Computed values

strontium cerate (SrCeO3) [P3m1, No. 156], neutral Sr monovacancy, 45-atom supercell by PBE → total spin magnetic moment of the cell 2 μ_B, largest atomic spin magnetic moment 0.425 μ_B
RbAgO [I4/mmm, No. 139], Pb-on-Ag substitution, 1-in-12 replacement by PBE0 (remark: doubtful) → total spin magnetic moment of the cell 1 μ_B